Simulation summary

Formula  Symmetry  Method  Average nearest-neighbor distance at the 2-coordinate Sb site [angstrom]
Be2Sn2P3Sb  #5  r2SCAN  2.438